First-principles data

Task: estimate the r²SCAN result for Al substituting for Si at the coincidence interface of Si-terminated NiSi2(111) with O-terminated α-quartz SiO2(0001) (one solute atom per 0.88 nm², matched at 7:4 surface cells, rotated by 19.1°, SiO2 strained by 2.4% and 2.4%) (remark: not checked against measurements; an idealized interface, with no sites tried inside the SiO2; the partner has distorted).
Answer: segregation energy from a substitutional site in bulk NiSi2 (negative if bound) (most stable site) -0.19 eV

Task: estimate the HSE06 result for a defect pair of a fluorine substitutional on oxygen and a magnesium substitutional on aluminum in alpha-Al₂O₃ (R-3c) (charge +1, spin 1/2, about C1 symmetry, nucleus: Mg with 1 F at 1.93 Å and 5 O at 1.93 to 2.22 Å, part of the defect, 2.22 Å from the atom with the most spin) (remark: HSE06, which gave the structure, may spread the hole too far; the isotropic part lacks core polarization).
Answer: principal ²⁵Mg hyperfine value (smallest in size) 1.38 MHz, principal ²⁵Mg hyperfine value (middle in size) 3.03 MHz and principal ²⁵Mg hyperfine value (largest in size) 3.04 MHz

Task: estimate the rev-vdW-DF2 result for a 3-layer stack of α-In2Se3 (fourfold side down) in AbBcA CaAbC BcCaB stacking (stacking written from the bottom layer up, anion sites capitalized) (remark: not checked against measurements; rough, as the gap is nearly or fully closed).
Answer: electrostatic potential step (vacuum above minus below) -2312.2 mV and out-of-plane 2D polarization (positive upward) -20.473 pC/m

Q: What does r2SCAN+rVV10 give for an O vacancy in the near-interface region of amorphous Al₂O₃ on a single WSe₂ layer (distance to interface 1 = 4.8 Å, in a-Al₂O₃, Al coordination number 3) (remark: one site in one model; includes a wider rearrangement of the stack; a lower structure may be missing; the same calculation in HSE06 missed its lab check)?
A: The effective correlation energy U (charge +1) is -1.07 eV.

Q: What does HSE06 (partly with r2SCAN force constants) + T-matrix and Boltzmann transport give for a phosphorus substitutional on silicon in β-Si₃N₄ (q = -3, P relaxed off-site to a vacancy–interstitial-like geometry, no electron–phonon scattering, defect density 1e20 cm⁻³, isotropic average) (remark: the same calculation in r2SCAN missed its lab check on dopants that give free carriers; may not be converged in the phonon mesh; this method makes the pure crystal's conductivity far too high)?
A: The lattice thermal conductivity at 300 K (with only the defect's mass change) is 203 W/(m K).

Q: What does r2SCAN+rVV10 give for the reaction Zn-O + NH3 → Zn-NH2 + H-O of one molecule with one Zn-O bond in amorphous phase of InGaZnO₄ (at one 1.97 Å bond picked for a low transition state, with the attacked Zn bonded to 5 O, and the leaving O to 2 Zn, 1 Ga and 1 In at angles of 91°, 104° and 148° to the bond, before the molecule comes) (remark: a learned potential made the glass)?
A: The Bader charge of the attacked Zn is 1.31 e and the Bader charge of the leaving O is -1.30 e.

Q: What does HSE06 on r2SCAN geometries give for an In atom (bonded to 5 O; to 6 O without the defect; 2.68 Å from the defect) at interstitial H (charge -1; as H on metal; nearest metals In at 1.8 Å, Zn at 2.2 Å, Zn at 2.5 Å, In at 2.7 Å and In at 3.0 Å) in amorphous In-Zn-O with In:Zn = 2:1 (remark: such values missed their lab check, which had only other elements; a learned potential made the glass; usually not the lowest form at this charge; includes a lasting rearrangement of the glass)?
A: The quadrupole coupling C_Q of ¹¹⁵In is -174 MHz.

Q: What does r²SCAN give for a defect pair of an aluminum substitutional on silicon and a boron substitutional on silicon in 3C-SiC (ground-state configuration in each charge state) (remark: not checked against measurements)?
A: The lowest principal value of the elastic dipole (positive if it expands the crystal) (charge -1, Fermi level at the valence band top) is -6.4 eV, the middle principal value of the elastic dipole (positive if it expands the crystal) (charge -1, Fermi level at the valence band top) is -2.8 eV and the highest principal value of the elastic dipole (positive if it expands the crystal) (charge -1, Fermi level at the valence band top) is -1.7 eV.